Computed values

r2SCAN+rVV10 gives monoclinic ZrO2, space group P21/c, doped with praseodymium (18.8% of cation sites) and containing 4.69% compensating oxygen vacancies (stress-free, one quasi-random Zr26Pr6O61 cell) a ⟨Z*⟩ of Pr of 4.17 e, a ⟨Z*⟩ of Zr of 5.18 e and a ⟨Z*⟩ of O of -2.62 e.